non-crystalline Ga-Zn oxide of metal composition Ga:Zn = 5:1, O atom (bonded to 3 Ga; 3.36 Å from the defect) at an O vacancy holding one H (charge -1; as H on metal; the missing O was bonded to 3 Ga; nearest metals Ga at 1.8 Å, Ga at 1.8 Å, Ga at 1.9 Å, Zn at 3.6 Å and Ga at 3.6 Å)
functional: r2SCAN
remark: not checked against measurements; a learned potential made the glass; metals trap two of the electrons; without the cell's charged background, about 0.2 eV higher per unit of positive charge; with the core hole its sign may differ
initial-state chemical shift of the O 1s binding energy from its mean in the defect-free film: -0.40 eV
initial-state O 1s core-level binding energy shift relative to the same atom in the defect-free structure: -0.41 eV

non-crystalline Ga-Zn oxide of metal composition Ga:Zn = 2:1, O atom (bonded to 2 Ga and 2 Zn; 3.72 Å from the defect) at an O vacancy holding two H (charge +2; as one H on metal and a hydroxyl; the missing O was bonded to 2 Ga and 1 Zn; nearest metals Zn at 1.7 Å, Ga at 1.8 Å, Ga at 3.1 Å, Ga at 3.3 Å and Ga at 3.3 Å)
functional: r2SCAN
remark: not checked against measurements; a learned potential made the glass; includes a lasting rearrangement of the glass; without the cell's charged background, about 0.2 eV higher per unit of positive charge; with the core hole its sign may differ
initial-state chemical shift of the O 1s binding energy from its mean in the defect-free film: 0.59 eV
initial-state O 1s core-level binding energy shift relative to the same atom in the defect-free structure: 0.45 eV

low-density a-InGaZnO4 (ρ = 5.24 g/cm³), O atom (bonded to 2 Ga and 1 Zn; 2.97 Å from the defect) at an O vacancy holding one H (charge -1; as H on metal; the missing O was bonded to 2 In and 1 Zn; nearest metals In at 1.5 Å, In at 1.8 Å, Zn at 2.1 Å, Ga at 3.3 Å and Zn at 3.5 Å)
functional: r2SCAN
remark: not checked against measurements; a learned potential made the glass; it may ionize in a larger cell; metals trap two of the electrons, and in HSE06 such forms are almost never as stable as charge +1; without the cell's charged background, about 0.2 eV higher per unit of positive charge; with the core hole its sign may differ
initial-state chemical shift of the O 1s binding energy from its mean in the defect-free film: -0.27 eV
initial-state O 1s core-level binding energy shift relative to the same atom in the defect-free structure: 0.00 eV